compound & case & theory & remark & total Bader charge of the molecule [e] & molecular bond length [Å] & displacement of the most displaced atom of the amorphous host [Å] & distortion energy of the glass matrix [eV] \\
\hline
densified amorphous SiO2 & one H2 molecule, at one cell's lowest site, centred 2.76 Å from the nearest atom of the undisturbed glass, closest contact H to O 2.47 Å, at rest & r2SCAN+rVV10 & the glass is a bond-switching model & 0.01 & 0.746 & 0.05 & 0.00 \\